First-principles data

amorphous InGaZnO4 (cooled at 270 K/ps), Ga atom (bonded to 4 O; 3.42 Å from the defect) at interstitial H (charge +1; as a hydroxyl; nearest metals Zn at 2.6 Å, In at 2.6 Å, In at 2.7 Å, Ga at 3.4 Å and Ga at 3.4 Å) by HSE06 on r²SCAN geometries (remark: such values missed their lab check; a learned potential made the glass) => quadrupole interaction constant C_Q of the ⁷¹Ga nucleus -20.6 MHz